Calculated properties

Within DFT-HSE06, a V_O defect in the TiN(001)–a-Ta2O5–TiN(001) sandwich (site in the amorphous Ta2O5 film with 2 Ta bonds, 3.9 Å from the electrode's outermost plane at interface 1, 8.6×10¹³ cm⁻²) (remark: one site in one model) is found to have a number of electrons the electrode gains from the defect, from Bader analysis of 0.00 and a minimum Ta–Ta separation across the vacancy of 3.11 Å.
a vacancy on an O site in a stack of m-ZrO2(010) with TiN(001) electrodes on both sides (site coordinated to 1 Ti and 2 Zr, 2.0 Å from the electrode's surface plane at interface 2, 9.2×10¹³ cm⁻²) was studied in DFT-PBEsol (remark: one site in one model), where its number of electrons the electrode gains from the defect, from Bader analysis equals 0.53.
interstitial O in a stack of orthorhombic Hf0.5Zr0.5O2 between TiN(111) electrodes with 5.6 more O per nm² (separation of 1.2 Å from the electrode's top atomic plane facing interface 1, areal concentration 6.3×10¹³ cm⁻²) was studied in LAK (remark: one site in one model; the defect moves or rebonds away from this site), where its number of electrons the electrode gains from the defect, from Bader analysis equals -0.02 and its Q_Bader(O) equals -1.41 e.
an O vacancy in a stack of amorphous Al2O3 between TaN(001) electrodes (5.2 Å from the electrode's outer plane at interface 1, in the amorphous Al2O3, at a site bonded to 3 Al, 8.0×10¹³ per cm²) was studied in DFT-HSE06 (remark: one site in one model; unstable Bader basins), where its number of electrons the electrode gains from the defect, from Bader analysis equals 0.06.
interstitial F in a stack of monoclinic HfO2(010) between Pt(111) electrodes (1.9 Å from the electrode's outer plane at interface 1, 9.4×10¹³ per cm²) was studied in LAK (remark: one site in one model; run without spin), where its number of electrons the electrode gains from the defect, from Bader analysis equals -0.59 and its Q_Bader(F) equals -0.79 e.
an O vacancy in a stack of monoclinic HfO2(001) between TiN(111) electrodes (0.9 Å from the electrode's outer plane at interface 2, at a site bonded to 1 Hf + 3 Ti, 6.3×10¹³ per cm²) was studied in DFT-PBEsol (remark: one site in one model), where its number of electrons the electrode gains from the defect, from Bader analysis equals 0.79.
Within LAK, interstitial O in a stack of monoclinic HfO2(010) between Mo(110) electrodes with 5.6 more O per nm² (in monoclinic HfO2, 3.8 Å from the outermost electrode plane at interface 1, 9.4×10¹³ cm⁻²) (remark: one site in one model; the defect moves or rebonds away from this site) is found to have a number of electrons the electrode gains from the defect, from Bader analysis of -1.00 and a Q_Bader(O) of -1.37 e.
Si on Al's site in a stack of amorphous Al2O3 between TiN(001) electrodes with 5.2 more O per nm² (2.2 Å from the electrode's outer plane at interface 1, at a site bonded to 1 N + 5 O, 8.6×10¹³ per cm²) was studied in LAK (remark: one site in one model), where its number of electrons the electrode gains from the defect, from Bader analysis equals 0.36 and its Q_Bader(Si) equals 3.31 e.
Within DFT-PBEsol, Si on Al's site in a stack of amorphous Al2O3 between Ru(0001) electrodes (2.4 Å from the electrode's outer plane at interface 1, at a site bonded to 3 O + 2 Ru, 10.5×10¹³ per cm²) (remark: one site in one model) is found to have a number of electrons the electrode gains from the defect, from Bader analysis of -0.17 and a Q_Bader(Si) of 2.08 e.
Within DFT-PBEsol, C-for-O substitution in the W(110)/a-Al2O3/W(110) stack (excess O: 6.2 nm⁻²) (site coordinated to 1 Al and 3 W, 1.2 Å from the electrode's surface plane at interface 1, 8.8×10¹³ cm⁻²) (remark: one site in one model) is found to have a number of electrons the electrode gains from the defect, from Bader analysis of -0.28 and a Q_Bader(C) of -1.69 e.
interstitial O in a stack of amorphous HfO2 between W(110) electrodes (2.2 Å from the electrode's outer plane at interface 2, 8.8×10¹³ per cm²) was studied in DFT-HSE06 (remark: one site in one model; includes another atom's leaving its site), where its number of electrons the electrode gains from the defect, from Bader analysis equals -0.95 and its Q_Bader(O) equals -1.35 e.
Within DFT-HSE06, oxygen vacancy in a metal-insulator-metal structure with amorphous ZrO2 and Pt(111) electrodes (site coordinated to 1 Pt and 3 Zr, 2.1 Å from the electrode's surface plane at interface 2, 9.9×10¹³ cm⁻²) (remark: one site in one model; run without spin) is found to have a number of electrons the electrode gains from the defect, from Bader analysis of 0.98.